| formula | space group | method | r2SCAN band gap with spin-orbit coupling [eV] |
|---|---|---|---|
| triclinic C₁₃H₂₁BrMgO | P1̄, #2 | r2SCAN + spin-orbit coupling | 4.32 |
| RbPt2S3 | P-3m1 | r2SCAN + spin-orbit coupling | 1.45 |
| CaMgB6O8(OH)6·3H2O | P2/c | r2SCAN + spin-orbit coupling | 6.11 |
| orthorhombic MgSe₂ | Pnnm, #58 | r2SCAN + spin-orbit coupling | 1.49 |
| MgScRhO4 | Imma | r2SCAN + spin-orbit coupling | 1.39 |
| monoclinic Rb₂Tl₂ZnF₆ | C2/m, #12 | r2SCAN + spin-orbit coupling | 3.86 |
| tetragonal Cd₄OF₆ | P4₂/nmc, #137 | r2SCAN + spin-orbit coupling | 2.49 |
| monoclinic Ca₂Pd₃O₈ | C2/m, #12 | r2SCAN + spin-orbit coupling | 1.43 |